DFT results

DFT (r2SCAN) gives Cu3GeSe2S2 (Fmm2, No. 42) a mean atomic volume of 19 A^3/atom.
r2SCAN+rVV10 gives RbZnAuSe2 (Cmme, No. 67) a formation energy per atom of -0.8 eV per atom.